DFT results

HSE06 hybrid DFT predicts that one absorbed water molecule (undissociated or split into a hydroxyl pair) in amorphous InGaZnO₄ at a reduced mass density of 4.75 g/cm³ (at a site beside a void where it rests at charge 0 as two hydroxyls, with O bonded to Zn at 2.03 Å, Zn at 2.07 Å, In at 2.20 Å, and O bonded to Zn at 1.95 Å, In at 2.19 Å, Fermi level at the conduction band minimum, against water vapour) (remark: a learned potential made the glass; not checked against measurements, and a related check on crystals missed; without dispersion; one site in one model; includes a lasting rearrangement of the glass) has a formation energy in charge state 0 of -1.44 eV.